At the r2SCAN+rVV10 level, one Pb atom on free-standing monolayer 1T-ZrS2 with one S vacancy in the upper face (where it lands from above) shows a Bader charge of Pb of 0.44 e, a nearest-neighbor Pb–S distance of 2.79 Å and a nearest-neighbor Pb–Zr distance of 3.40 Å.